Within EAM (force field), Fe₂PdPt₃Ni₂ (Cmmm, orthorhombic) is found to have a lowest ω_opt(Γ) (< 0 if imaginary) of 56.41 cm-1. Within r2SCAN+rVV10, an ultrathin sheet of cadmium(II) iodide (CdI₂) is found to have a computed VBM–CBM gap of 2.9 eV.